Within r2SCAN, tetragonal BaAu₂Sn₂ (space group I4/mmm) is found to have a bare intraband plasma frequency ħω_p of 5.34 eV, a position of the lowest plasmon resonance of 10.56 eV, a total solar absorptance of an opaque surface of 41 %, a VLT (10 nm film) of 22 %, a width of the photon-energy range with hyperbolic dispersion of 0.00 eV and a mean imaginary dielectric constant ε₂ due to interband transitions at wavelengths of 800 to 2500 nm of 16.